First-principles data

Q: What does r2SCAN give for Ca5Rh2Zn5 (space group C2/m)?
A: The colour CIELAB (L*) is 80, the colour CIELAB (a*) is 0.00, the colour CIELAB (b*) is 3 and the colour CIELAB (C*) is 3.

Q: What does r2SCAN give for Ti3Co2Ag (space group P4/mmm)?
A: The colour CIELAB (L*) is 73, the colour CIELAB (a*) is 5, the colour CIELAB (b*) is -6 and the colour CIELAB (C*) is 8.

Task: estimate the r2SCAN result for RhPd2Zn3 (space group P4/mmm, No. 123).
Answer: colour CIELAB (L*) 80, colour CIELAB (a*) -2, colour CIELAB (b*) 8 and colour CIELAB (C*) 8

Task: estimate the r2SCAN result for BaCaAg10 (space group Pmmm, No. 47).
Answer: colour CIELAB (L*) 90, colour CIELAB (a*) -1, colour CIELAB (b*) 6 and colour CIELAB (C*) 6

Task: estimate the r2SCAN result for MgIrPdZn (space group Pmmm, No. 47).
Answer: colour CIELAB (L*) 81, colour CIELAB (a*) 0.00, colour CIELAB (b*) 1 and colour CIELAB (C*) 1

Q: What does r2SCAN give for Pd2Cu5Si (space group Pbam)?
A: The colour CIELAB (L*) is 82, the colour CIELAB (a*) is 3, the colour CIELAB (b*) is 6 and the colour CIELAB (C*) is 7.

Q: What does r2SCAN give for EuHgSn (space group P63mc, No. 186)?
A: The colour CIELAB (L*) is 84, the colour CIELAB (a*) is -4, the colour CIELAB (b*) is 2 and the colour CIELAB (C*) is 4.

Task: estimate the r2SCAN result for Ca4Pt3Cu (space group Pmm2, No. 25).
Answer: colour CIELAB (L*) 74, colour CIELAB (a*) 2, colour CIELAB (b*) -1 and colour CIELAB (C*) 2